Calculated properties

1. Na3Fe4O8 in R-3m, rhombohedral: r2SCAN+U ΔEf -1.69 eV atom⁻¹